DFT (r2SCAN) predicts that ZnOs2O6 [P42/mnm] has a largest spin moment within a sphere of 1.02 μB and a best other order less best altermagnet of -27 meV per magnetic atom.
r2SCAN+rVV10 predicts that Au2SnBi [R3m] has an interband ε2 (0.5 eV) of 44, an interband ε2 (0.75 eV) of 66, an interband ε2 (1 eV) of 66, an interband ε2 (1.25 eV) of 46, an interband ε2 (1.5 eV) of 38 and an interband ε2 (2 eV) of 25.
r2SCAN+rVV10 shifted to the HSE06 gap gives P-phase copper(I) tetrathiomolybdate a calculated onset above band gap of 0.52 eV, an onset of direct absorption at 10 per μm of 2.68 eV, a direct absorption at 589 nm of 0.00 per μm and an efficiency of an ideal solar cell 0.5 μm thick by direct absorption of 11.6 %.
DFT (r2SCAN) predicts that HfZr2NbN [P4/mmm] has a permittivity at 633 nm (ε1) of -2.7 and a permittivity at 633 nm (ε2) of 21.